- Ti at the Σ5 (310)[001] symmetric tilt grain boundary in bcc Mo, substituting on the most open Mo site, one solute atom per 0.78 nm²: r²SCAN (remark: this method missed its lab check) solute binding energy relative to a substitutional site in bulk Mo, negative if bound 0.12 eV